Simulation summary

Crystal & Symmetry & Functional & Bulk elastic modulus [GPa] & measured \\
\hline
orthorhombic ordered Mg₀.₅Hg₀.₅Se₀.₂₅Te₀.₇₅ & Pmm2 & SevenNet-0 (machine-learned potential) & 37 & - \\
cubic ReO3 & Pm-3m & PBEsol & 259 & bulk modulus 200 GPa (isothermal, linear PV fit) \\
trigonal ordered Mg₂Sn₀.₅Si₀.₅O₄ & P3m1 & SevenNet-l3i5 (machine-learned potential) & 101 & - \\
monoclinic ordered Ge₀.₁₂₅Si₀.₈₇₅ & Pm & GFN1-xTB (tight binding) & 82 & - \\
monoclinic ordered Mg₀.₂₅Cd₀.₁₂₅Zn₀.₆₂₅O & Cm & MACE-MPA-0 (machine-learned potential) & 116 & - \\
ilmenite-type ZnSiO₃ & - & MACE-MPA-0 (machine-learned potential) & 171 & bulk modulus 216 GPa (ilmenite, static compression XRD) \\
cubic PbZrO₃ & Pm-3m & PBEsol & 173 & PbZrO3 (orthorhombic (I), Pbam): bulk modulus 154 GPa (K0' fixed at 4, Birch-Murnaghan fit, X-ray diffraction) \\
B2 AlRh & Pm-3m & PBE & 196 & - \\
trigonal TiSnS₄ & P3m1 & SevenNet-0+D3(BJ) (machine-learned potential) & 38 & - \\
cubic ordered Zr₀.₇₅Ti₀.₂₅N & Pm-3m & r²SCAN & 267 & - \\
orthorhombic Nb₂MoSi₆ & C222 & MACE-MPA-0 (machine-learned potential) & 231 & - \\
NbO & Pm-3m & PBE & 244 & - \\